Calculated properties

ordered Mg₀.₅Zn₀.₅O in C2/m, #12 (uniaxial [010] strain of +2%) was studied in MACE-MPA-0 (machine-learned potential), where its E(ε) − E(0) equals 2.725 meV per atom and its axial stress under uniaxial loading (tensile positive) equals 4.285 GPa.
Within PET-OMat-S+D3(BJ) (machine-learned potential), In3GaSe4 in Pm (-3.6% uniaxial strain along [100]) is found to have an E(ε) − E(0) of 6.671 meV per atom and an axial stress under uniaxial loading (tensile positive) of -2.114 GPa.